| Crystal | Space group | Case | Functional | Result |
|---|---|---|---|---|
| Ba2GeO4 | I4/mmm | - | r²SCAN | static permittivity 34.9 |
| MgHfPd2 | Fm-3m, cubic | +1% biaxial strain in the (111) plane | LAK | density of states within about 0.2 eV of the Fermi level 0.544 states/eV per atom; mean Fermi velocity 6.406 10⁵ m/s; energy relative to the unstrained cell 2.241 meV/atom; mean in-plane stress, positive in tension 1.938 GPa |
| BaNiCu | P-6m2, hexagonal | on the lattice of BaNiZn | r²SCAN+rVV10 | density of states within about 0.2 eV of the Fermi level 0.637 states/eV per atom; mean Fermi velocity 3.894 10⁵ m/s; largest spin moment on one atom 0.000 μB |
| BaZnBiF | P4/nmm, tetragonal | - | WC | energy of formation -1.70 eV per atom |
| Rb2ThPbSeS3 | Pm, monoclinic | - | SevenNet-0 (machine-learned potential) | shear modulus (Hill average) 15.75 GPa; Young's modulus (Hill average) 40.42 GPa; Poisson's ratio (Hill average) 0.284; longitudinal speed of sound in a polycrystal 3.192 km/s; transverse speed of sound in a polycrystal 1.754 km/s; elastic Debye temperature 183.6 K |
| HfZr2VN4 | Pmmm, orthorhombic | - | r²SCAN | density 8.499 g/cm³; mean distance to the nearest neighbour 2.235 Å; lattice constant a 3.206 Å; lattice constant b 4.499 Å; lattice constant c 6.338 Å; mean distance from the V site to its 6 nearest neighbours 2.260 Å |
| BaTiNb2O8 | P-3m1, trigonal | +3% uniaxial strain along [11-20], other dimensions held | GGA-PBEsol | energy relative to the unstrained cell 6.167 meV/atom; uniaxial stress, positive in tension 3.938 GPa |
| Nb3C | Immm, orthorhombic | - | SevenNet-0 (machine-learned potential) | energy of formation -0.38 eV per atom |